Computed values

When CdGa$_{4}$P$_{4}$Se [R3m, rhombohedral] is calculated with r2SCAN, the energy of formation is -0.5 eV/atom.
We ran HSE06 on Mg3Pt2Cu [P4/mmm] and found that its density of states within about 0.2 eV of the Fermi level is 0.211 states/eV per atom.
We ran MACE-MPA-0 (machine-learned potential) on AuSO$_{4}$ [I$\bar{4}$, tetragonal] (remark: without LO-TO splitting) and found that its top optical phonon is 914 cm-1.
We ran PBEsol+DMFT on TiTa$_{2}$C$_{3}$ [Immm, orthorhombic] (cell parameters taken from HfTa$_{2}$C$_{3}$) and found that its largest lasting moment of a d shell in the paramagnet is 0.010 μB, its largest instantaneous moment of a d shell is 1.506 μB and its mass enhancement of the quasiparticles is 1.040.